Simulation summary

crystal & space group & case & functional & result \\
\hline
ordered In1.75Ga0.25O3 & C2/c, No. 15 & at T = 300 K & r²SCAN & lattice thermal conductivity (kL) 9.1 W/(m K); isotopically pure lattice thermal conductivity 9.1 W/(m K); lattice contribution to the thermal conductivity with 100 nm grains 5.1 W/(m K); thermal diffusivity of the lattice 3.5 mm²/s; volumetric heat capacity at constant volume 2.59 MJ/(m³ K); heat-capacity-weighted anharmonic linewidth-to-frequency ratio in percent 2.0 \\
ordered GeSe0.75S0.25 & P-1, No. 2 & holes & HSE06 + spin-orbit coupling & thermoelectric power (TEP) at 900 K with doping of 1e+18 per cubic centimetre 703 μV K⁻¹; thermoelectric power (TEP) at 900 K with doping of 1e+19 per cubic centimetre 507 μV K⁻¹; thermoelectric power (TEP) at 900 K with doping of 1e+20 per cubic centimetre 312 μV K⁻¹; thermoelectric power (TEP) at 900 K with doping of 1e+21 per cubic centimetre 135 μV K⁻¹ \\
RhLa2Si3 & P6/mmm, No. 191 & - & r²SCAN & ħω_p 2.7 eV; rms electron speed at EF 0.43 ×10⁶ m/s; logarithmic average phonon frequency ω_log 17 meV; root-mean-square phonon energy ħω_2 weighted by electron–phonon coupling 22 meV; product λ⟨ω²⟩ of electron-phonon coupling strength and mean-square phonon energy 140 meV²; median phonon energy weighted by α²F(ω)/ω 16 meV \\
RbSbBrF3 & P-1 & electrons & r2SCAN + spin-orbit coupling & thermoelectric power (TEP) at 300 K with doping of 1e+18 per cubic centimetre -506 μV K⁻¹; thermoelectric power (TEP) at 300 K with doping of 1e+19 per cubic centimetre -310 μV K⁻¹; thermoelectric power (TEP) at 300 K with doping of 1e+20 per cubic centimetre -137 μV K⁻¹; thermoelectric power (TEP) at 300 K with doping of 1e+21 per cubic centimetre -54 μV K⁻¹ \\